First-principles data

## InGaZnO4 (amorphous, low density, 5.53 g/cm³), interstitial H (charge 0; as H on metal; nearest metals Zn at 1.7 Å, Zn at 1.7 Å, Ga at 3.0 Å, Zn at 3.3 Å and In at 3.4 Å)
LAK on r²SCAN geometries results
remark: not checked against measurements; a learned potential made the glass; the structure isn't a minimum in HSE06; this form is never the stable one in HSE06
standard deviation of the full EPR spectrum due to In, Ga and H hyperfine splittings: 11.6 mT
second-moment width √M_2 of the full In, Ga and H ESR hyperfine envelope omitting the nucleus with the largest share of M_2: 5.0 mT
effective fraction of the ~170-atom cell over which the spin is delocalised (participation ratio): 0.059

## amorphous SiO2 with 4.1 OH/nm², reaction SiMe(NMe2)3 → SiC7H21N3(H)* (in which the surface's O-H bond parts, with what it took from the surface in brackets; SiMe(NMe2)3 = tris(dimethylamino)(methyl)silane), 1.45 nm² periodic slab model
optB88-vdW//r²SCAN+rVV10 results
remark: not checked against measurements; one patch of a glass that a learned potential made; the reference surface relaxed to a lower form; the slab has a lower form
reaction energy from the separated reactants to the adsorbed products: -1.78 eV